Crystal; Symmetry; System; Functional; Result
tetragonal Al2Cu2WCr; P4mm, No. 99; -; AM05; "mean density of states in a window of roughly ±0.4 eV centred on E_F 0.453 states/eV per atom; enthalpy of mixing ΔH_mix from the P4/nmm end members CrCuAl and WCuAl 0.886 meV/atom"
monoclinic AuAgNa2F4; Pm, No. 6; -; WC; mean density of states in a window of roughly ±0.4 eV centred on E_F 0.248 states/eV per atom
Sr8RuIr3; Pm-3m; +2% uniaxial strain along [111]; TM; "mean density of states in a window of roughly ±0.4 eV centred on E_F 0.765 states/eV per atom; energy relative to the unstrained structure 0.722 meV/atom; uniaxial stress (tension positive) 0.411 GPa"
monoclinic GaAl2Zn6V3; C2/m, No. 12; -2.25% equibiaxial strain in (001); optB86b-vdW; mean density of states in a window of roughly ±0.4 eV centred on E_F 0.377 states/eV per atom
rhombohedral WTa3O6; R3, No. 146; -; DFT-r2SCAN; "mean density of states in a window of roughly ±0.4 eV centred on E_F 0.523 states/eV per atom; highest Gamma-point phonon wavenumber of the calculated cell 602.4 1/cm"
PdNb2S4Te2; C2/m; -; HSE06+D3(BJ); mean density of states in a window of roughly ±0.4 eV centred on E_F 0.160 states/eV per atom
monoclinic In2SbAlP3As; Pm, No. 6; -; WC; mean density of states in a window of roughly ±0.4 eV centred on E_F 0.125 states/eV per atom
CdTa3B8; P6/mmm; -; DFT-PBEsol; mean density of states in a window of roughly ±0.4 eV centred on E_F 0.259 states/eV per atom